First-principles data

Within DFT-HSE06, the (100) face of Zn₆PdSc₂ (C2/m) (thickness t = 9.0 Å) is found to have a calculated bandgap of 0.00 eV. Mo₂Y₅S₁₂ (C2/m) was studied in DFT-PBEsol, where its E_f equals -1.58 eV atom⁻¹. Within rev-vdW-DF2, a neutral missing tungsten atom in WNb₂S₅Se (Cm) (36-atom simulation cell, with respect to the elemental phases) (remark: doubtful: it includes the strain energy of another functional's geometry) is found to have an E_f of 5.20 eV. The (110) face of hafnium monosulfide (HfS) (I4₁md) (thickness t = 8.3 Å) was studied in DFT-HSE06, where its IP equals 2.88 eV.